Computed values

dipolar dissociation (DD) channel e + Ti(GeH3)Cl3 → Cl⁻ + [Ti(GeH3)Cl2]⁺ + e (gas phase, rearranged cation) by CCSD(T)//ωB97X-D3(BJ) (remark: not checked against measurements; some of this molecule's thresholds have a large triples correction; a ground state's spin is unsure) → 0 K thermochemical limit for the reaction 8.53 eV
gas-phase ion-pair formation e⁻ + TiCl3(NMe2) → TiCl3⁻ + NMe2⁺ (rearranged) + e⁻ by CCSD(T)//ωB97X-D3(BJ) (remark: not checked against measurements; some of this molecule's thresholds have a large triples correction) → 0 K thermochemical limit for the reaction 7.20 eV
the gas-phase dissociative ionization e⁻ + CrO2(OiPr)2 → CrO2(OiPr) + OiPr⁺ (rearranged) + 2 e⁻ by ωB97M-V//ωB97X-D3(BJ) (remark: not checked against measurements; the double hybrid and the other functionals disagree) → 0 K thermochemical limit for the reaction 8.47 eV
the gas-phase dissociative ionization e⁻ + NbF4(NHtBu) → NbF4⁺ + NHtBu + 2 e⁻ by PBE0-D3(BJ)//ωB97X-D3(BJ) (remark: not checked against measurements) → 0 K thermochemical limit for the reaction 11.42 eV
gas-phase ion-pair formation e⁻ + NiH(iPr-amd) → Ni(iPr-amd)⁺ + H⁻ + e⁻, iPr-amd: N,N'-diisopropylacetamidinato by ωB97M-V//ωB97X-D3(BJ) (remark: not checked against measurements) → 0 K thermochemical limit for the reaction 8.14 eV
gas-phase dissociative ionization e⁻ + TiH(iPr)3 → TiH(iPr)2 + iPr⁺ + 2 e⁻ by r²SCAN-D4//ωB97X-D3(BJ) (remark: not checked against measurements) → 0 K thermochemical limit for the reaction 9.65 eV
gas-phase ion-pair formation e⁻ + SbH2(NMe2) → SbH2⁻ + NMe2⁺ (rearranged) + e⁻ by r²SCAN-D4//ωB97X-D3(BJ) (remark: not checked against measurements) → 0 K thermochemical limit for the reaction 6.51 eV
gas-phase dissociative ionization e⁻ + AsMe2(NEtMe) → AsMe2 + NEtMe⁺ (rearranged) + 2 e⁻ by PBE0-D3(BJ)//ωB97X-D3(BJ) (remark: not checked against measurements) → 0 K thermochemical limit for the reaction 7.55 eV
dissociative electron attachment to TiCl3(hexafluoroacetylacetonate) in the gas phase, giving TiCl3 + the hexafluoroacetylacetonate anion, hfac: hexafluoroacetylacetonato by ωB97M-V//ωB97X-D3(BJ) (remark: not checked against measurements) → 0 K thermochemical limit for the reaction -0.49 eV
gas-phase dissociative ionization e⁻ + P(NEtMe)2(OH) → P(NEtMe)2⁺ + OH + 2 e⁻ by PBE0-D3(BJ)//ωB97X-D3(BJ) (remark: not checked against measurements) → 0 K thermochemical limit for the reaction 9.39 eV
gas-phase dissociative electron attachment e⁻ + SiCl3(OtBu) → SiCl2(OtBu) + Cl⁻ by CCSD(T)//ωB97X-D3(BJ) (remark: not checked against measurements) → 0 K thermochemical limit for the reaction 1.29 eV
the gas-phase ion-pair formation e⁻ + Fe(chd)(CO)3 → Fe(chd)(CO)2⁻ + CO⁺ + e⁻, chd: 1,3-cyclohexadiene by r²SCAN-D4//ωB97X-D3(BJ) (remark: not checked against measurements; the double hybrid and the other functionals disagree) → 0 K thermochemical limit for the reaction 14.24 eV
gas-phase dissociative ionization e⁻ + Mo(acac) → Mo⁺ + acac + 2 e⁻, acac: acetylacetonato by CCSD(T)//ωB97X-D3(BJ) (remark: not checked against measurements; a ground state's spin is unsure) → 0 K thermochemical limit for the reaction 10.23 eV
gas-phase ion-pair formation e⁻ + La(NEtMe)2(OH) → La(NEtMe)(OH)⁺ + NEtMe⁻ + e⁻ by r²SCAN-D4//ωB97X-D3(BJ) (remark: not checked against measurements) → 0 K thermochemical limit for the reaction 7.28 eV
the gas-phase ion-pair formation e⁻ + Sc(tBu)Cl2 → ScCl2⁻ + tBu⁺ + e⁻ by ωB97M-V//ωB97X-D3(BJ) (remark: not checked against measurements; unsure, as CCSD(T) disagrees) → 0 K thermochemical limit for the reaction 7.62 eV
the gas-phase dissociative electron attachment e⁻ + CoH(iPr-amd) → Co(iPr-amd) + H⁻, iPr-amd: N,N'-diisopropylacetamidinato by B2GP-PLYP-D3(BJ)//ωB97X-D3(BJ) (remark: not checked against measurements; spin-contaminated; an electronic state is unsure) → 0 K thermochemical limit for the reaction 2.91 eV
gas-phase ion-pair formation e⁻ + AlMe2(OtBu) → AlMe2⁺ + OtBu⁻ + e⁻ by CCSD(T)//ωB97X-D3(BJ) (remark: not checked against measurements) → 0 K thermochemical limit for the reaction 9.47 eV
gas-phase dissociative electron attachment e⁻ + TeCl(NHtBu) → Te(NHtBu) + Cl⁻ by B2GP-PLYP-D3(BJ)//ωB97X-D3(BJ) (remark: not checked against measurements) → 0 K thermochemical limit for the reaction -0.81 eV
gas-phase dissociative ionization e⁻ + SbCl3(SMe2) → SbCl2(SMe2)⁺ + Cl + 2 e⁻ by r²SCAN-D4//ωB97X-D3(BJ) (remark: not checked against measurements) → 0 K thermochemical limit for the reaction 9.75 eV
gas-phase ion-pair formation e⁻ + MoCl(NMe2) → MoCl⁻ + NMe2⁺ (rearranged) + e⁻ by CCSD(T)//ωB97X-D3(BJ) (remark: not checked against measurements; a ground state's spin is unsure) → 0 K thermochemical limit for the reaction 7.66 eV
gas-phase dissociative ionization e⁻ + Ge(NMe2) → Ge + NMe2⁺ (rearranged) + 2 e⁻ by CCSD(T)//ωB97X-D3(BJ) (remark: not checked against measurements; an atom's spin-orbit lowering may be too small) → 0 K thermochemical limit for the reaction 8.97 eV
gas-phase dissociative ionization e⁻ + SeCl(NHtBu) → SeCl⁺ + NHtBu + 2 e⁻ by PBE0-D3(BJ)//ωB97X-D3(BJ) (remark: not checked against measurements) → 0 K thermochemical limit for the reaction 11.80 eV
the gas-phase dissociative electron attachment e⁻ + Zr(tBu)(OMe)3 → Zr(tBu)(OMe)2 + OCH3⁻ by r²SCAN-D4//ωB97X-D3(BJ) (remark: not checked against measurements) → 0 K thermochemical limit for the reaction 3.40 eV
gas-phase dissociative ionization e⁻ + Co(EtCp)F → Co(EtCp)⁺ + F + 2 e⁻ by PBE0-D3(BJ)//ωB97X-D3(BJ) (remark: not checked against measurements) → 0 K thermochemical limit for the reaction 11.75 eV
the gas-phase dissociative electron attachment e⁻ + GaMe3(PH3) → GaMe2(PH3)⁻ (as loosely held pieces) + CH3 by ωB97M-V//ωB97X-D3(BJ) (remark: not checked against measurements) → 0 K thermochemical limit for the reaction 2.37 eV
gas-phase dissociative ionization e⁻ + Ti(vinyl)(NMe2)3 → Ti(NMe2)3⁺ + C2H3 + 2 e⁻ by PBE0-D3(BJ)//ωB97X-D3(BJ) (remark: not checked against measurements) → 0 K thermochemical limit for the reaction 8.67 eV
the gas-phase ion-pair formation e⁻ + NbF5(PH3) → NbF5⁻ + PH3⁺ + e⁻ by CCSD(T)//ωB97X-D3(BJ) (remark: not checked against measurements) → 0 K thermochemical limit for the reaction 8.43 eV
gas-phase dissociative ionization e⁻ + TeMe(OtBu) → Te(OtBu)⁺ + CH3 + 2 e⁻ by B2GP-PLYP-D3(BJ)//ωB97X-D3(BJ) (remark: not checked against measurements) → 0 K thermochemical limit for the reaction 10.00 eV
gas-phase dissociative ionization of SbCl3(thf) forming THF⁺ and neutral SbCl3 plus 2 e⁻, thf: tetrahydrofuran by CCSD(T)//ωB97X-D3(BJ) (remark: not checked against measurements) → 0 K thermochemical limit for the reaction 9.86 eV
gas-phase electron–SnCl4(NH3) collision process yielding the SnCl3(NH3)⁺ fragment ion, a neutral Cl atom and 2 free electrons by CCSD(T)//ωB97X-D3(BJ) (remark: not checked against measurements) → 0 K thermochemical limit for the reaction 10.39 eV
gas-phase dissociative ionization e⁻ + La(NMe2)3 → La(NMe2)2⁺ + NMe2 + 2 e⁻ by r²SCAN-D4//ωB97X-D3(BJ) (remark: not checked against measurements) → 0 K thermochemical limit for the reaction 7.75 eV
gas-phase dissociative ionization e⁻ + La(NH2)(NMe2)2 → La(NH2)(NMe2)⁺ + NMe2 + 2 e⁻ by CCSD(T)//ωB97X-D3(BJ) (remark: not checked against measurements) → 0 K thermochemical limit for the reaction 8.21 eV